DFT results

Ag₄SbTe (P4/mmm, no. 123); DFT (r2SCAN); absorption of a small sphere in water (400 to 700 nm): 15 μm²/μm³; absorption of a small sphere in water (700 to 1350 nm): 10 μm²/μm³
Y4Ru3 (I-43m); DFT (r2SCAN); absorption of a small sphere in water (400 to 700 nm): 14 μm²/μm³; absorption of a small sphere in water (700 to 1350 nm): 5.7 μm²/μm³
Ir₂LaP (Cmcm, no. 63); DFT (r2SCAN); absorption of a small sphere in water (400 to 700 nm): 11 μm²/μm³; absorption of a small sphere in water (700 to 1350 nm): 3.9 μm²/μm³
AuFeNNi₂ (P4/mmm, no. 123); DFT (r2SCAN); absorption of a small sphere in water (400 to 700 nm): 16 μm²/μm³; absorption of a small sphere in water (700 to 1350 nm): 5.4 μm²/μm³
Ni₁₅SbTi₄ (P4/mmm, no. 123); DFT (r2SCAN); absorption of a small sphere in water (400 to 700 nm): 8.6 μm²/μm³; absorption of a small sphere in water (700 to 1350 nm): 2.1 μm²/μm³
GaMnNiRh (F4̄3m, no. 216); DFT (r2SCAN); absorption of a small sphere in water (400 to 700 nm): 18 μm²/μm³; absorption of a small sphere in water (700 to 1350 nm): 7.6 μm²/μm³
Al₃Au₂PdZr₃ (P6̄2m, no. 189); DFT (r2SCAN); absorption of a small sphere in water (400 to 700 nm): 14 μm²/μm³; absorption of a small sphere in water (700 to 1350 nm): 4.5 μm²/μm³
Al₃Sc₄Ti (P4/mmm, no. 123); DFT (r2SCAN); absorption of a small sphere in water (400 to 700 nm): 15 μm²/μm³; absorption of a small sphere in water (700 to 1350 nm): 3.8 μm²/μm³
Rh₉Si₅Y₄ (R3̄m, no. 166); DFT (r2SCAN); absorption of a small sphere in water (400 to 700 nm): 20 μm²/μm³; absorption of a small sphere in water (700 to 1350 nm): 3.5 μm²/μm³
AuCTi₂ (R3̄m, no. 166); DFT (r2SCAN); absorption of a small sphere in water (400 to 700 nm): 17 μm²/μm³; absorption of a small sphere in water (700 to 1350 nm): 5.6 μm²/μm³
Ca2RhO3 (Immm); DFT (r2SCAN); absorption of a small sphere in water (400 to 700 nm): 9.7 μm²/μm³; absorption of a small sphere in water (700 to 1350 nm): 22 μm²/μm³
B₄Co₂Nb (Immm, no. 71); DFT (r2SCAN); absorption of a small sphere in water (400 to 700 nm): 13 μm²/μm³; absorption of a small sphere in water (700 to 1350 nm): 4.5 μm²/μm³
Na2MgIn (F-43m); DFT (r2SCAN); absorption of a small sphere in water (400 to 700 nm): 13 μm²/μm³; absorption of a small sphere in water (700 to 1350 nm): 7.5 μm²/μm³
AgBi₂Zr₆ (P6̄2m, no. 189); DFT (r2SCAN); absorption of a small sphere in water (400 to 700 nm): 16 μm²/μm³; absorption of a small sphere in water (700 to 1350 nm): 4.7 μm²/μm³
InNi₂Zr₂ (P4/mbm, no. 127); DFT (r2SCAN); absorption of a small sphere in water (400 to 700 nm): 12 μm²/μm³; absorption of a small sphere in water (700 to 1350 nm): 4.8 μm²/μm³
Ag₃Al (I4/mmm, no. 139); DFT (r2SCAN); absorption of a small sphere in water (400 to 700 nm): 22 μm²/μm³; absorption of a small sphere in water (700 to 1350 nm): 1.8 μm²/μm³